formula  system  functional  result
double perovskite CaO6Sr2Te  (010) facet, terminated by O over O and SrO, from the bulk band edges  r2SCAN  E_vac − E_VBM 6.46 eV
β′-Gd2Mo3O12  neutral O vacancy defect (Vac_O), site 4c at 0.16 0.16 0.43, O-rich  r2SCAN  formation energy before relaxation 5.46 eV; change in total magnetic moment 0.0 μB